DFT results

Task: estimate the r2SCAN result for cubic SrTiO3 (Pm-3m) with Zr on 6.25% of the Ti sites (1.0×10²¹ cm⁻³) (periodic array of neutral dopants, at the undoped r2SCAN lattice, no spin-orbit coupling) (remark: not checked against measurements; forms that distort the whole host were lower).
Answer: band velocity relative to the undoped band's (corrected for the array's band folding, conduction band, at the level that one electron per dopant would reach) 1, spectral weight kept by the unfolded band (conduction band, at the level that one electron per dopant would reach) 81 %, share of the band on Zr (conduction band, at the level that one electron per dopant would reach) 1.5 % and share of the band on the replaced atom before doping (conduction band, at the level that one electron per dopant would reach) 6.1 %

Q: What does r2SCAN+rVV10 on rescaled r2SCAN geometries give for an interstitial helium atom in AlTiN2 (I41/amd, tetragonal) (most stable site, He taken from He gas) (remark: not checked against measurements)?
A: The solution energy (without zero-point energy) is 5.18 eV and the solution energy (with zero-point energy from r2SCAN) is 5.35 eV.

Q: What does RPBE//r2SCAN+rVV10 give for the etch step Cl2(g) → Cl (on 1 Al) + Cl (on 1 O), with the surface's Al-O formed (Cl2 breaking its Cl-Cl bond) on pristine amorphous Al2O3 (1.11 nm² cell) (remark: not checked against measurements; one patch of a glass that a learned potential made)?
A: The activation barrier (from the adsorbed state) is 0.96 eV, the transition-state energy (relative to the separated reactants) is 0.65 eV and the reverse barrier is 0.11 eV.

Q: What does HSE06 give for a germanium atom occupying a silicon lattice site complexed with a germanium atom occupying a silicon lattice site in β-Si3N4 (P63/m, hexagonal) (net spin 1 μB at charge -1 and 0 μB at charge -2, in a metastable form at charge -1) (remark: it has rearranged away from the named sites; one charge is never the lowest (negative U); such values missed their lab check)?
A: The relaxation energy (charge -1, from the geometry of charge -2) is 1.18 eV, the Huang Rhys factor (charge -1, from the geometry of charge -2) is 51, the effective phonon energy (charge -1, along the -1/-2 configuration coordinate) is 20 meV, the relaxation energy (charge -2, from the geometry of charge -1) is 1.53 eV, the Huang Rhys factor (charge -2, from the geometry of charge -1) is 53 and the effective phonon energy (charge -2, along the -1/-2 configuration coordinate) is 26 meV.

Q: What does LAK on r2SCAN geometries give for an In atom (with a share of the trapped electrons; neighbours O at 2.12, 2.23, 2.26, 2.26 and 2.45 Å; nearest metal In at 3.04 Å; 2.0 Å from the defect) at an O vacancy (charge 0; the missing O was bonded to 2 In and 2 Zn; nearest metals In at 1.5 Å, In at 2.0 Å, Zn at 2.5 Å, Zn at 2.9 Å and Zn at 3.0 Å) in amorphous oxide of In and Zn in the atomic ratio 1:3 (remark: such values missed their lab check, which had only other elements; a learned potential made the glass; includes a lasting rearrangement of the glass)?
A: The quadrupole coupling C_Q of ¹¹⁵In is -211 MHz and the field-gradient asymmetry η is 0.68.

Q: What does r2SCAN+rVV10//rev-vdW-DF2 give for CH3CH2I* dissociation to CH2CH2I* + H* on PF3/Rh(111) with 3.0 PF3 species/nm² (1.01 nm² cell) (remark: the same calculation in rev-vdW-DF2 missed its lab check on clean surfaces' barriers; any barrier to entering the layer is left out; the slab's lower magnetic state isn't used; further bonds break past the saddle)?
A: The energy of the transition state relative to the gas-phase reactant is -0.81 eV.

Q: What does r2SCAN-D4/SMD//B3LYP-D4 give for the aqueous Si(OH)3-N(CH3)SiH3 + HF reaction (Si–N cleavage, SiCN cluster model) (3 further explicit waters, etchant at 1 mol/L, associative path) (remark: this method missed its lab check; the change with temperature is unreliable; ωB97M-V's Si-N barriers are far below those from measured etch rates)?
A: The log10 of the Eyring rate per bond in s⁻¹ (80 °C, 1 mol/L of etchant) is 6.7.

Task: estimate the PBE0-D3(BJ)/SMD//B3LYP-D4 result for the aqueous cleavage of the Hf-O bond of Hf(OH)3-OHf(OH)3 (a cluster model of HfO2) by OH⁻ (6 further explicit waters, etchant at 1 mol/L, hydrolysis) (remark: this method missed its lab check; includes the metal's uptake of water; the metal may hold too few waters; forms with a further bridge, which can be much lower, were left out).
Answer: Gibbs energy of the reactant complex relative to the separated reactants (25 °C) -125.5 kJ/mol, Gibbs energy of the transition state relative to the separated reactants (Hf-O breaks, 25 °C) -75.3 kJ/mol and Gibbs energy of the product complex relative to the separated reactants (25 °C) -107.1 kJ/mol

Task: estimate the LDA + Landauer transport result for Ru solute at the fcc Cu Σ7 (321)[-111] STGB (substituting for Cu, 4.18 solute atoms per nm²) (remark: the same calculation in r2SCAN missed its lab check on pure metals' clean boundaries; what a magnetic solute adds depends strongly on the functional; the functionals differ on the solute's moment; may not be converged; its magnetic state is unsure).
Answer: specific resistance added to the clean boundary's 0.594 fΩ m², specific resistance 0.746 fΩ m², mean electron reflection probability 46.1 % and Landauer conductance per area 0.6179 ×10¹⁵ S/m²

Q: What does HSE06 give for indium at a substitutional site complexed with gallium at a substitutional site in diamond-cubic Ge (Fd-3m, cubic) (net spin 1 μB at charge -1 and 0 μB at charge -2) (remark: the pair isn't bound at some charges)?
A: The mass-weighted displacement ΔQ between the charge states (-1/-2) is 2.17 amu^½ Å and the largest displacement of an atom between the charge states (-1/-2) is 0.09 Å.

Task: estimate the r2SCAN result for an O atom (bonded to 3 Ga; 2.09 Å from the defect) at interstitial H (charge -1; as a hydroxyl; nearest metals Ga at 2.3 Å, Ga at 2.7 Å, Ga at 2.7 Å, Ga at 2.7 Å and In at 2.8 Å) in amorphous oxide of In and Ga in the atomic ratio 1:5 (remark: not checked against measurements; a learned potential made the glass; metals trap two of the electrons, and in HSE06 such forms are almost never as stable as charge +1; includes a lasting rearrangement of the glass; without the cell's charged background, about 0.2 eV higher per unit of positive charge; with the core hole its sign may differ).
Answer: initial-state O 1s binding-energy shift (relative to its element's mean in the defect-free film) -0.46 eV and initial-state O 1s binding-energy shift (relative to the same atom without the defect) -0.22 eV

Task: estimate the r2SCAN result for a Zn atom (bonded to 5 O; 3.01 Å from the defect) at interstitial H (charge -1; as a hydroxyl; nearest metals Ga at 2.4 Å, Ga at 2.5 Å, Ga at 2.6 Å, Ga at 2.8 Å and Zn at 3.0 Å) in amorphous oxide of Ga and Zn in the atomic ratio 2:1 (remark: such values missed their lab check; a learned potential made the glass; metals trap two of the electrons; includes a lasting rearrangement of the glass).
Answer: quadrupole coupling C_Q of ⁶⁷Zn 14.5 MHz and field-gradient asymmetry η 0.71

Q: What does ωB97X-D3(BJ) give for gaseous Ta(NH2NH)(CH3)2Cl2?
A: The dipole moment is 6.53 D.

Task: estimate the PBE0-D3(BJ)/SMD//B3LYP-D4 result for the aqueous Zr(OH)3-OZr(OH)3 + HF2⁻ reaction (Zr–O cleavage, ZrO2 cluster model) (2 further explicit waters, etchant at 1 mol/L, an alternative to the lowest path found, a path on which the metal first binds the new group) (remark: this method missed its lab check; the metal has fewer neighbors than in many solids, so may react far more easily than its film; the metal may hold too few waters; ωB97M-V's barriers on metals are below measured ones; forms with a further bridge, which can be much lower, were left out).
Answer: Gibbs energy barrier at 25 °C (largest rise from the reactants or any minimum reached first) 59.4 kJ/mol

Task: estimate the HSE06 result for La on Zr's site next to a vacancy of O in HfZrO4 (Pc) (on the O site with 1 Hf + 2 Zr neighbours at a mean 2.11 Å, net spin 0 μB at charge -1 and 1 μB at charge -2) (remark: one charge is never the lowest (negative U); the host also self-traps holes; such energies were too low in their lab check).
Answer: vertical emission energy if radiative (hole capture at charge -2) 4.39 eV

Task: estimate the r2SCAN+rVV10 result for polar Pca2₁ HfO2 with cation-site fractions of 6.25% Sc and 3.12% W (stress-free, one quasi-random Hf29Sc2WO64 cell, lowest unconstrained path found for polarization reversal in 32 formula units).
Answer: volume per cation site (at the transition state) 32.74 Å³ and theoretical band gap (at the transition state) 3.1 eV

Task: estimate the HSE06 result for interstitial O atom in the vicinity of the a-Al2O3/a-In3GaZn2O8 interface (5.0 Å into the amorphous Al2O3 from interface 2, bonded to 2 Al + 1 O at charge 0, bonded to 3 Al at charge -2) (remark: one site in one model; its depth differs with its charge).
Answer: net spin moment (charge state -1) 1 μB, length of the O atom's shortest bond, to Al (charge state -1) 1.859 Å, intrinsic atomic orbital (IAO) charge of the O atom (charge state -1) -0.73 e and largest Hirshfeld spin of one atom, on O (charge state -1) 0.49 μB

Task: estimate the r2SCAN result for the 14 O atoms (those within 4 Å of the defect) at an O vacancy holding one H (charge +1; as H on metal; the missing O was bonded to 1 In, 1 Ga and 1 Zn; nearest metals Ga at 1.8 Å, In at 2.1 Å, Zn at 2.3 Å, Ga at 3.1 Å and In at 3.7 Å) in amorphous phase of In-Ga-Zn-O with 3:2:1 cation stoichiometry (remark: not checked against measurements; a learned potential made the glass; without the cell's charged background, about 0.2 eV higher per unit of positive charge).
Answer: mean initial-state O 1s binding-energy shift (relative to the same atoms without the defect) 0.17 eV

Q: What does PBEsol on HSE06 geometries give for a titanium atom occupying an yttrium lattice site in cubic Y2O3 (charge +2, spin 1/2, on the Y site with 6 O at a mean 2.28 Å, about C1 symmetry, nucleus: O with 3 Y at 2.25 to 2.36 Å, with the most spin)?
A: The isotropic ¹⁷O hyperfine coupling a is -21.1 MHz, the axial ¹⁷O hyperfine coupling b (A∥ = a + 2b) is -84.3 MHz, the quadrupole coupling eQVzz/h of ¹⁷O is -9.89 MHz and the net spin on the atom (in its Voronoi cell) is 0.577 electrons.

Task: estimate the HSE06-D3(BJ)//r2SCAN+rVV10 result for the ligand transfer F* + SiCl4 → Cl* + SiFCl3, which hands Cl to a top Zr atom (originally bonded to 5 F and 3 O; already with 1 Cl in place of as many F) on fluorinated (-111) surface of monoclinic ZrO2 with 18.0 F atoms per nm² (1.33 nm² cell) (remark: r2SCAN+rVV10 missed its lab check on barriers; a higher saddle may lie on the way; the product has a lower form; the starting surface has a lower form; the surface is metastable, as it has a lower form).
Answer: overall barrier (largest rise from any state to a later one, desorption included) 1.60 eV

Q: What does rev-vdW-DF2 with HSE06 band edges give for a platinum atom occupying an yttrium lattice site in trigonal YOF (with the pure elements as reservoirs) (remark: not checked against measurements)?
A: The formation energy with Fermi level in mid gap is 9.67 eV and the most stable charge with Fermi level in mid gap is -1 e.

Task: estimate the r2SCAN result for an H atom (of a hydroxyl; nearest O at 0.985 and 1.81 Å; its O has In at 2.14 Å (which has 6 O), In at 2.21 Å (5 O)) at interstitial H (charge -1; as a hydroxyl; nearest metals In at 2.6 Å, In at 2.7 Å, In at 2.7 Å, In at 3.0 Å and In at 3.1 Å) in amorphous phase of In-Ga-Zn-O with 4:1:1 cation stoichiometry (remark: such values missed their lab check, which had only other elements; a learned potential made the glass; it may ionize in a larger cell; metals trap two of the electrons, and in HSE06 such forms are almost never as stable as charge +1).
Answer: quadrupole coupling C_Q of ²H 0.236 MHz and field-gradient asymmetry η 0.03

Q: What does rev-vdW-DF2 give for an ordered monolayer of the phosphonic acid C4H11O3P (R-PO(OH)2 → RPO3* + H2, R = butyl) on clean Ta(110) single-crystal surface (3.72 molecules per nm², 2 per cell)?
A: The number of gauche bonds in the tails is 0 per cell, the mean number of bonds to the surface is 5 per molecule and the mean bond length from the molecule's O to the surface's Ta is 2.25 Å.

Q: What does B3LYP-D4/C-PCM give for the second transition state in the aqueous cleavage of the Zr-O bond of ZrF3-OSi(OH)3 (a cluster model of a silicate of Zr) by HF2⁻ (3 further explicit waters, etchant at 1 mol/L, a path on which the metal first binds the new group; at this point: Zr-F forms and H transfer)?
A: The Zr-O distance (bond to the leaving group) is 2.044 Å, the magnitude of the imaginary frequency is 91 cm-1, the Zr-F distance (forming bond) is 2.812 Å and the angle between the forming bond and the bond to the leaving group is 76 degrees.